Computed values

At the r2SCAN with spin–orbit coupling level, MgHg3Te4 in P-43m (remark: The undoped crystal's own electrons and holes change the coefficient by 10 μV/K or more up to 10¹⁸ per cm³ at 300 K, up to 10¹⁹ at 600 K and up to 10¹⁹ at 900 K, and the second set's often at heavier doping and lower temperature too. Those values, of which some even have their sign reversed, hang on the gap, and on giving electrons and holes the same relaxation time. r2SCAN usually makes a gap too narrow. HSE06 gives these bands a gap of 0.48 eV) shows an intrinsic thermopower at 300 K with a scattering rate proportional to the density of states of -209 uV/K, an intrinsic thermopower at 600 K with a scattering rate proportional to the density of states of -99 uV/K and an intrinsic thermopower at 900 K with a scattering rate proportional to the density of states of -72 uV/K.
At the r2SCAN with spin–orbit coupling level, Fe(C₄H₄N₈)(SCN)₂·2H₂O in P-1, No. 2 (remark: The undoped crystal's own electrons and holes change the coefficient by 10 μV/K or more up to 10¹⁹ per cm³ at 600 K and up to 10²⁰ at 900 K, and the second set's often at heavier doping and lower temperature too. Those values, of which some even have their sign reversed, hang on the gap, and on giving electrons and holes the same relaxation time. r2SCAN usually makes a gap too narrow. HSE06 gives these bands a gap of 1.83 eV; The holes are so heavy that they may hop rather than move in bands, which the calculation assumes) shows an intrinsic thermopower at 600 K with a scattering rate proportional to the density of states of -163 uV/K and an intrinsic thermopower at 900 K with a scattering rate proportional to the density of states of -102 uV/K.
At the r2SCAN with spin–orbit coupling level, Cu₂HgSiSe₂S₂ in C2, No. 5 (remark: The undoped crystal's own electrons and holes change the coefficient by 10 μV/K or more up to 10¹⁸ per cm³ at 600 K and up to 10¹⁹ at 900 K, and the second set's often at heavier doping and lower temperature too. Those values, of which some even have their sign reversed, hang on the gap, and on giving electrons and holes the same relaxation time. r2SCAN usually makes a gap too narrow. HSE06 gives these bands a gap of 1.19 eV) shows an intrinsic thermopower at 300 K with a scattering rate proportional to the density of states of -726 uV/K, an intrinsic thermopower at 600 K with a scattering rate proportional to the density of states of -346 uV/K and an intrinsic thermopower at 900 K with a scattering rate proportional to the density of states of -216 uV/K.
At the HSE06 with spin–orbit coupling level, tetragonal LaBiOS₂ shows an intrinsic thermopower at 600 K with a scattering rate proportional to the density of states of -270 uV/K and an intrinsic thermopower at 900 K with a scattering rate proportional to the density of states of -202 uV/K.
According to HSE06 with spin–orbit coupling, Sr₂Sb₂O₂Se₃ in C2/m, No. 12 has an intrinsic thermopower at 600 K with a scattering rate proportional to the density of states of 354 uV/K and an intrinsic thermopower at 900 K with a scattering rate proportional to the density of states of 289 uV/K.
According to r2SCAN with spin–orbit coupling, CuAsO₃ in R-3, No. 148 (remark: The undoped crystal's own electrons and holes change the coefficient by 10 μV/K or more up to 10²¹ per cm³ at 300 K, up to 10²¹ at 600 K and up to 10²¹ at 900 K, and the second set's often at heavier doping and lower temperature too. Those values, of which some even have their sign reversed, hang on the overlap, and on giving electrons and holes the same relaxation time. r2SCAN can close a real gap. HSE06 gives these bands a gap of 0.80 eV; The holes are so heavy that they may hop rather than move in bands, which the calculation assumes) has an intrinsic thermopower at 300 K with a scattering rate proportional to the density of states of -74 uV/K, an intrinsic thermopower at 600 K with a scattering rate proportional to the density of states of -63 uV/K and an intrinsic thermopower at 900 K with a scattering rate proportional to the density of states of -55 uV/K.
According to r2SCAN with spin–orbit coupling, Cu₃TaSe₂S₂ in Cmm2, No. 35 has an intrinsic thermopower at 900 K with a scattering rate proportional to the density of states of 388 uV/K.
According to HSE06 with spin–orbit coupling, Ag₂HgGeTe₃Se in Cm, No. 8 has an intrinsic thermopower at 300 K with a scattering rate proportional to the density of states of -572 uV/K, an intrinsic thermopower at 600 K with a scattering rate proportional to the density of states of -316 uV/K and an intrinsic thermopower at 900 K with a scattering rate proportional to the density of states of -218 uV/K.
According to r2SCAN with spin–orbit coupling, Hg₃Te₂S in Cmc2₁, No. 36 (remark: The undoped crystal's own electrons and holes change the coefficient by 10 μV/K or more up to 10¹⁹ per cm³ at 300 K, up to 10²⁰ at 600 K and up to 10²⁰ at 900 K, and the second set's often at heavier doping and lower temperature too. Those values, of which some even have their sign reversed, hang on the gap, and on giving electrons and holes the same relaxation time. r2SCAN usually makes a gap too narrow) has an intrinsic thermopower at 300 K with a scattering rate proportional to the density of states of -98 uV/K, an intrinsic thermopower at 600 K with a scattering rate proportional to the density of states of -77 uV/K and an intrinsic thermopower at 900 K with a scattering rate proportional to the density of states of -67 uV/K.
According to r2SCAN with spin–orbit coupling, Sr₃Al₂Si₂ in Immm, No. 71 (remark: The undoped crystal's own electrons and holes change the coefficient by 10 μV/K or more up to 10²¹ per cm³ at 300 K, up to 10²¹ at 600 K and up to 10²¹ at 900 K, and the second set's often at heavier doping and lower temperature too. Those values, of which some even have their sign reversed, hang on the overlap, and on giving electrons and holes the same relaxation time. r2SCAN can close a real gap. HSE06 gives these bands no gap) has an intrinsic thermopower at 300 K with a scattering rate proportional to the density of states of -10 uV/K, an intrinsic thermopower at 600 K with a scattering rate proportional to the density of states of -9 uV/K and an intrinsic thermopower at 900 K with a scattering rate proportional to the density of states of -6 uV/K.
At the r2SCAN with spin–orbit coupling level, MgCd₄O₅ in I-4, No. 82 (remark: The undoped crystal's own electrons and holes change the coefficient by 10 μV/K or more up to 10¹⁸ per cm³ at 600 K and up to 10¹⁹ at 900 K, and the second set's often at heavier doping and lower temperature too. Those values, of which some even have their sign reversed, hang on the gap, and on giving electrons and holes the same relaxation time. r2SCAN usually makes a gap too narrow. HSE06 gives these bands a gap of 1.62 eV) shows an intrinsic thermopower at 600 K with a scattering rate proportional to the density of states of -495 uV/K and an intrinsic thermopower at 900 K with a scattering rate proportional to the density of states of -306 uV/K.
According to HSE06 with spin–orbit coupling, stannous sulfide in Cmc2₁, No. 36 has an intrinsic thermopower at 900 K with a scattering rate proportional to the density of states of -350 uV/K.
At the HSE06 with spin–orbit coupling level, Ba₄AgSb₃O₁₂ in Im-3m, No. 229 shows an intrinsic thermopower at 900 K with a scattering rate proportional to the density of states of -698 uV/K.
At the HSE06 with spin–orbit coupling level, ZnInGaTe₂Se₂ in C2, No. 5 shows an intrinsic thermopower at 900 K with a scattering rate proportional to the density of states of -694 uV/K.
According to r2SCAN with spin–orbit coupling, Ca₄BiSbS in I4mm, No. 107 (remark: The undoped crystal's own electrons and holes change the coefficient by 10 μV/K or more up to 10¹⁸ per cm³ at 900 K, and the second set's often at heavier doping and lower temperature too. Those values hang on the gap, and on giving electrons and holes the same relaxation time. r2SCAN usually makes a gap too narrow. HSE06 gives these bands a gap of 1.03 eV) has an intrinsic thermopower at 600 K with a scattering rate proportional to the density of states of 299 uV/K and an intrinsic thermopower at 900 K with a scattering rate proportional to the density of states of 251 uV/K.
At the HSE06 with spin–orbit coupling level, CuAu-ordered GaAlAs₂ in P-4m2, No. 115 shows an intrinsic thermopower at 900 K with a scattering rate proportional to the density of states of -806 uV/K.